Ta diffusion along the Σ5(210)[001] STGB in fcc Rh
functional: RPBE
remark: the same calculation in r2SCAN missed its lab check
migration energy of the Ta–vacancy pair on Rh sites along [001]: 1.09 eV
migration energy of the Ta–vacancy pair on Rh sites along [12̄0]: 1.30 eV
tantalum interstitial or interstitialcy migration barrier in the [001] direction: 1.19 eV
tantalum interstitial or interstitialcy migration barrier in the [12̄0] direction: 1.48 eV